Computed values

Mg4TiN4 (space group Cmcm) by r2SCANh -> magnetic moment 0.00 μB/atom